Simulation summary

| Crystal | Symmetry | Case | Method | Remark | Result | experimental value |
|---|---|---|---|---|---|---|
| PbLu2Cl2 | R-3m, No. 166 | - | BEEF-vdW | - | E_form -1.27 eV atom⁻¹ | - |
| Mo2CrNa3O6 | C2/m, No. 12 | - | PBEsol | not the ground state | avg. NN distance at the Na site (6 neighbors) 2.303 Å | - |
| Cd3BeTeS3 | R3m, No. 160 | - | PBEsol+D3(BJ) | - | calculated minimum direct band gap 1.075 eV | - |
| Zr2RuSi2 | Immm | -0.5% uniaxial strain along [001] | PBEsol | - | volume 16.4 Å^3/atom | - |
| LiY5S8 | I-4, No. 82 | - | HSE06 | - | calculated band gap 2.92 eV | - |
| AgVZr | P4/nmm, No. 129 | - | PET-OMAD-S (machine-learned potential) | - | volume 17.1 Å^3/atom | - |
| Ga4TeS3 | P3m1, No. 156 | - | r2SCAN+rVV10 | - | reciprocal of the direction-averaged inverse hole effective mass 0.262 m₀ | - |
| InMg7 | Fm-3m, No. 225 | - | PBEsol+D3 | - | volume 21.7 Å^3/atom | - |
| In2CdSe4 | I-42m, No. 121 | - | DD-RSH-CAM | - | calculated minimum direct band gap 1.971 eV | In2CdSe4 (α, P-42m): smallest direct gap 1.65 eV (thermoreflectance) |
| Ni5Cr | F-43m, No. 216 | - | HSE06 | not the ground state | DOS within ~0.2 eV of EF 0.518 states/eV per atom; electron spin polarization in an energy window around EF -44.70 %; maximum site-projected spin moment 3.808 Bohr magnetons | - |
| PtScAs | F-43m, No. 216 | - | SCAN | - | E_form -1.38 eV atom⁻¹ | - |
| Ca4SrBa3Sb4 | Amm2, No. 38 | - | PBEsol | - | bulk modulus 33 GPa | - |
| Pt3Ir5 | P4/mmm, No. 123 | - | PBEsol+SOC | - | DOS within ~0.2 eV of EF 1.308 states/eV per atom | - |
| HfSc2Te4 | Cmmm, No. 65 | - | PBEsol | - | DOS within ~0.2 eV of EF 0.566 states/eV per atom | - |
| Zr2PdNi3In2 | P-4m2 | - | MACE-MPA-0 (machine-learned potential) | - | elastic constant C44 44.15 GPa; ν_VRH 0.371; longitudinal wave speed cL in a polycrystal 4.442 km s⁻¹; transverse elastic wave velocity in the polycrystal 2.014 km s⁻¹; θD from the mean sound velocity 265.1 K | - |
| CdGeTeO6 | P312 | - | HSE06 | without LO-TO splitting | top zone-centre optical mode 738 cm-1 | - |